DFT results

r2SCAN meta-GGA gives the (110) surface of tetragonal Nb₄Ru₅Zn (P4/mmm) (6.7-Å-thick slab) a surface energy γ of 2.16 J/m².
rev-vdW-DF2+SOC gives the (100) surface of tetragonal Ta₄Cr (I4/m) (3.6-Å-thick slab) (remark: doubtful: it includes the strain energy of another functional's geometry) a surface energy γ of 2.92 J/m².